Simulation summary

Calculations on CdAlSbTe in #160 with AMSET (on r²SCAN's bands) yield an electron mobility in the cell of 1175.7 cm2/V·s and a hole mobility (μ_h) of the cell's absorber of 152.7 cm2/V·s.
Calculations on BaCdPF in #129 (light: 620, lifetime: 1, gap: HSE06, bands: semilocal) with AMSET (on r²SCAN's bands) yield an electron mobility in the cell of 67.5 cm2/V·s and a hole mobility (μ_h) of the cell's absorber of 15.0 cm2/V·s.